Formula & Space group & Functional & D$_{calc}$ [g/cm³] & Energy relative to competing phases [meV atom⁻¹] & Atomization energy per atom [eV atom⁻¹] & Fermi-level density of states [per eV per atom] \\
\hline
Np$_2$Pt$_3$Si$_4$ & #38 & r²SCAN & 11.95 & 42 & 5.90 & 0.48 \\